Simulation summary

| formula | system | method | remark | initial-state ΔBE(O 1s) vs. the O mean in the defect-free film [eV] | initial-state chemical shift of the O 1s XPS binding energy from the same atom's defect-free value [eV] |
|---|---|---|---|---|---|
| InGaZnO4 in a low-density amorphous state at 4.75 g/cm³ | O atom (bonded to 1 In, 1 Ga and 1 Zn; 2.79 Å from the defect) at an O vacancy holding one H (charge +1; as H on metal; the missing O was bonded to 2 In and 1 Ga; nearest metals Ga at 1.8 Å, In at 2.3 Å, In at 2.7 Å, Zn at 3.2 Å and In at 3.5 Å) | r²SCAN | not checked against measurements; a learned potential made the glass; without the cell's charged background, about 0.2 eV higher per unit of positive charge; with the core hole its sign may differ | 0.76 | 0.25 |